First-principles data

a-InGaZnO4 model prepared by cooling at 270 K/ps, O atom (bonded to 1 In, 1 Ga and 2 Zn; 3.36 Å from the defect) at an O vacancy (charge +2; the missing O was bonded to 2 In and 1 Zn; nearest metals Zn at 2.0 Å, In at 2.5 Å, In at 2.6 Å, Zn at 2.8 Å and Zn at 3.0 Å); r²SCAN (remark: such values missed their lab check; a learned potential made the glass; includes a lasting rearrangement of the glass); C_Q (e²qQ/h) of ¹⁷O: 4.97 MHz; asymmetry parameter η of the electric field gradient tensor: 0.31
amorphous In-Ga-Zn oxide (In:Ga:Zn = 1:2:1), O atom (bonded to 1 In and 2 Ga; 3.03 Å from the defect) at an O vacancy (charge 0; the missing O was bonded to 1 In, 2 Ga and 1 Zn; nearest metals Ga at 1.6 Å, In at 1.6 Å, Zn at 1.9 Å, Ga at 3.2 Å and Ga at 3.2 Å); LAK on r²SCAN geometries (remark: such values missed their lab check; a learned potential made the glass; includes a lasting rearrangement of the glass); C_Q (e²qQ/h) of ¹⁷O: 4.96 MHz
non-crystalline In-Zn oxide of metal composition In:Zn = 2:1, O atom (bonded to 3 In and 1 Zn; 3.84 Å from the defect) at interstitial H (charge -1; as H on metal; nearest metals In at 1.9 Å, In at 1.9 Å, In at 3.0 Å, In at 3.1 Å and In at 3.4 Å); HSE06 on r²SCAN geometries (remark: such values missed their lab check; a learned potential made the glass; the structure isn't a minimum in HSE06; usually not the lowest form at this charge); C_Q (e²qQ/h) of ¹⁷O: -2.78 MHz
amorphous In-Ga-Zn-O (In:Ga:Zn = 2:1:3), O atom (bonded to 2 Ga and 1 Zn at 1.82 to 2.02 Å), quenched sample no. 1, free of defects; r²SCAN with semicore states (remark: such values missed their lab check; a learned potential made the glass); C_Q (e²qQ/h) of ¹⁷O: 4.78 MHz
non-crystalline In-Zn oxide of metal composition In:Zn = 1:1, O atom (bonded to 3 In and 1 Zn; 3.07 Å from the defect) at an O vacancy holding one H (charge +1; as H on metal; the missing O was bonded to 3 In and 1 Zn; nearest metals Zn at 1.9 Å, In at 2.2 Å, In at 2.6 Å, In at 2.7 Å and Zn at 2.7 Å); LAK on r²SCAN geometries (remark: such values missed their lab check; a learned potential made the glass); C_Q (e²qQ/h) of ¹⁷O: -2.55 MHz
amorphous In-Zn oxide (In:Zn = 1:3), O atom (bonded to 1 In and 3 Zn; 2.84 Å from the defect) at an O vacancy holding one H (charge +1; as H on metal; the missing O was bonded to 1 In and 3 Zn; nearest metals Zn at 1.9 Å, Zn at 2.0 Å, In at 2.3 Å, Zn at 2.4 Å and Zn at 3.1 Å); r²SCAN (remark: such values missed their lab check; a learned potential made the glass); C_Q (e²qQ/h) of ¹⁷O: -2.30 MHz; asymmetry parameter η of the electric field gradient tensor: 0.29
amorphous In-Ga-Zn-O (In:Ga:Zn = 3:1:2), O atom (bonded to 2 In and 2 Zn at 1.94 to 2.32 Å), quenched sample no. 7, free of defects; LAK on r²SCAN geometries (remark: such values missed their lab check; a learned potential made the glass); C_Q (e²qQ/h) of ¹⁷O: 2.55 MHz
amorphous In-Ga-Zn-O (In:Ga:Zn = 1:1:4), O atom (bonded to 3 In and 1 Zn; 2.98 Å from the defect) at an O vacancy holding one H (charge +1; as H on metal; the missing O was bonded to 4 Zn; nearest metals Zn at 2.0 Å, Zn at 2.0 Å, Zn at 2.0 Å, Zn at 3.0 Å and Zn at 3.4 Å); LAK on r²SCAN geometries (remark: such values missed their lab check; a learned potential made the glass); C_Q (e²qQ/h) of ¹⁷O: 2.56 MHz